Computed values

crystal; space group; system; functional; remark; result
CsBaTa2S6; Cm; -; DFT-PBEsol; -; formation energy -1.39 eV per atom
LaTa2O6; Pmma; -; DFT-r2SCAN; the magnetic order is undecided; "largest atomic moment 0.05 μB; magnetisation 0.03 T; size of the spin polarisation at Fermi level 28 %; lead of parallel spins over the best other order 0.0 meV per magnetic atom"
Li2TcBr6; P-31m; double counting: following, kelvin: 600; PBEsol+DMFT at 600 K, paramagnetic; -; "gap of the paramagnet by DMFT 1.2 eV; paramagnet's largest lasting local moment along one axis by DMFT 2.8 μB; largest instantaneous local moment along one axis by DMFT 3.01 μB"
Rb2NaLuBr6; P21/c; -; r2SCAN+rVV10; -; "density 4.43 g/cm³; energy above competing phases -9 meV/atom; cohesive energy 3.66 eV/atom"